Relaxed structures from a DFT study of tricarbonyl(1,3-cyclohexadiene)ruthenium adsorbed on amorphous SiO2 with 4.1 OH per nm²

They can include metastable forms and reference structures, such as a clean host or a free molecule. Learned potentials proposed many of the starting structures, and made any amorphous part.

A slab (C9H20O63RuSi29), relaxed in r2SCAN+rVV10 with the first 34 atoms held:
122
Lattice="12.0481 0 0 -0.1842 12.0409 0 0 0 32" pbc="T T F"
H 6.495 8.504 5
H 1.397 2.37 5.221
H 5.891 4.253 5.189
H 11.44 11.547 5.236
O 0.269 11.591 5.618
O 0.771 2.226 5.933
O 8.161 3.645 6.092
H 10.633 4.226 6.212
Si 6.606 3.958 6.436
Si 6.571 8.685 6.449
Si 0.771 0.764 6.654
O 7.192 10.182 6.744
H 2.94 4.14 6.884
Si 9.444 3.98 7.027
O 5.941 2.668 7.147
O 7.549 7.546 7.092
O 5.076 8.57 7.086
O 2.237 0.405 7.21
O 6.488 5.182 7.481
O 9.145 0.083 7.704
O 11.695 0.874 7.784
O 9.067 5.368 7.81
O 3.884 10.753 7.875
O 9.703 2.679 7.951
Si 7.654 6.183 7.968
Si 7.948 10.878 8
Si 3.326 0.06 8.346
Si 10.2 1.178 8.301
Si 4.285 9.267 8.312
O 8.806 9.659 8.647
O 2.967 8.441 8.835
O 6.863 11.426 9.101
O 5.329 9.28 9.562
O 2.308 11.819 9.685
Si 3.015 4.292 8.331
O 2.996 5.887 8.469
O 4.47 1.166 8.662
Si 5.368 2.516 8.672
O 4.388 3.751 8.984
O 1.812 3.577 9.154
O 7.318 6.414 9.536
Si 2.848 7.022 9.576
O 6.526 2.622 9.82
O 10.356 1.088 9.9
Si 9.201 9.468 10.212
O 1.406 6.8 10.293
O 10.695 9.974 10.488
O 11.733 3.27 10.553
O 4.131 7.033 10.579
Si 1.299 3.304 10.668
O 9.001 7.954 10.707
Si 7.114 11.489 10.705
O 9.05 3.182 10.754
Si 10.453 2.357 10.911
Si 4.962 8.402 10.91
O 7.973 0.861 11.031
Si 7.621 2.435 11.008
Si 7.654 7.082 10.961
Si 2.01 0.278 11.142
O 8.186 10.359 11.099
O 1.95 1.913 11.23
O 0.334 11.778 11.37
O 6.407 7.996 11.488
O 1.688 4.573 11.637
O 5.873 11.326 11.732
Si 1.181 6.121 11.752
Si 11.435 10.556 11.8
O 3.976 9.257 11.858
O 7.944 6.058 12.174
O 0.257 9.305 12.346
O 2.762 11.62 12.272
O 10.71 1.821 12.403
O 4.746 4.435 12.401
O 11.716 6.141 12.358
O 7.195 2.754 12.536
O 1.973 7.159 12.736
O 10.361 11.188 12.857
Si 3.377 10.28 12.961
Si 1.183 8.453 13.37
Si 5.962 11.291 13.384
Si 10.338 0.66 13.467
C 4.319 4.339 13.459
H 8.038 10.475 13.608
Si 8.237 6.507 13.72
O 9.701 7.237 13.742
O 8.781 0.89 13.829
Si 11.183 6.626 13.835
Si 7.444 1.836 13.88
O 2.3 9.488 13.892
O 7.133 10.268 13.873
O 4.579 10.692 13.941
O 6.255 0.744 13.95
H 7.045 8.401 14.112
O 7.099 7.456 14.334
O 0.853 3.195 14.404
O 0.151 7.768 14.425
C 1.921 3.591 14.66
H 11.673 4.597 14.701
O 8.334 5.179 14.659
O 11.3 0.766 14.755
H 11.831 1.562 14.845
O 11.081 5.348 14.842
H 7.594 3.709 15.036
H 9.246 5.011 14.955
H 4.228 7.054 14.997
O 7.401 2.762 15.181
Ru 3.569 4.243 15.236
H 6.103 5.598 15.733
C 4.092 6.316 15.779
C 4.303 2.602 15.923
H 1.918 6.514 15.954
C 5.154 5.481 16.24
C 2.81 6.006 16.298
O 4.669 1.655 16.443
C 2.783 4.896 17.208
H 1.798 4.543 17.5
C 5.239 5.094 17.698
H 5.909 4.238 17.8
H 5.708 5.918 18.249
C 3.852 4.778 18.274
H 3.829 3.772 18.697
H 3.608 5.463 19.095
